First-principles data

With HSE06, we obtain for the Be-Li pair (Be_Ga–Li_Ga) in wurtzite gallium nitride (remark: the host may rearrange around Be_Ga–Li_Ga(+1)) a net spin moment (charge +1) of 2 μB. With HSE06, we obtain for the (10-12) surface of CdZnTe2 (space group P3m1) (ending in half a plane of Te over Zn, from the bulk band edges) an ionization potential of 6.13 eV. With HSE06, we obtain for an O vacancy in bixbyite scandium oxide (remark: at or just beyond a band edge in HSE06) a transition level above valence band (-1/-2) of 5.73 eV and a transition level below conduction band (-1/-2) of -0.04 eV. With r2SCAN, we obtain for an orthorhombic YPtGa(101) slab (space group Pnma, #62) (outermost layer YPt, subsurface Y) a tensile surface stress averaged over directions of 0.9 N/m. Calculations on a Ba vacancy in high-temperature barium metasilicate (in the growth environment that most promotes this defect) with r²SCAN with HSE06 band edges (remark: further charges may be stable) yield a formation energy with Fermi level at valence band top (charge -1) of 5.53 eV and a formation energy with Fermi level at valence band top (charge -2) of 7.49 eV. Calculations on a monoclinic potassium molybdate(20-1) slab (space group C2/m, #12) (outermost layer K, subsurface O, from the bulk band edges) with HSE06 yield an ionization potential of 5.84 eV. Calculations on the (100) surface of Ca5Ge3O11 (space group P-1) (ending in 2 O over Ca (out of CaGe), Ge (out of CaGe) and 2 O) with r2SCAN yield an outer atoms move out from slab middle (O) of -0.12 Å. With r2SCAN, we obtain for a dilute O dopant on a B site in orthorhombic chromium tetraboride (space group Pnnm, #58) a heat of solution at saturation of 5.52 eV and a change of volume of 4.0 Å³ per solute atom. Calculations on a La-on-Zn antisite defect in hexagonal La3ZnAlS7 (space group P6_3, #173) (in the growth environment that most promotes this defect) with r²SCAN with HSE06 band edges yield a formation energy with Fermi level in mid gap of 1.64 eV. Calculations on the (102) surface of CaCu4P3 (space group P4/mmm) (ending in Cu over P) with r2SCAN yield an outer atoms move out from slab middle (Cu) of -0.62 Å. With HSE06, we obtain for an orthorhombic PbTi2O5(010) slab (space group Pmmn, #59) (outermost layer O, subsurface Ti, O and PbO, from the bulk band edges) an electron affinity of 2.93 eV. Calculations on monoclinic CoTi4S8 (space group C2/m, #12) with r2SCAN yield a computed band gap of 0.00 eV.